Simulation summary

| compound | system | theory | remark | quadrupole coupling C_Q of ¹¹⁵In [MHz] |
|---|---|---|---|---|
| amorphous InGaZnO4 of low density (4.75 g/cm³) | In atom (bonded to 5 O; 2.87 Å from the defect) at interstitial H (charge +1; as a hydroxyl; nearest metals Zn at 2.4 Å, Zn at 2.4 Å, Ga at 2.7 Å, In at 2.9 Å and Zn at 3.4 Å) | HSE06 on r2SCAN geometries | such values missed their lab check, which had only other elements; a learned potential made the glass; the sign means little, as η is near 1 | 180 |